AlCu₂GaO₄ [P-3m1, No. 164] | DFT-PBEsol | electron band mass: 0.54 m0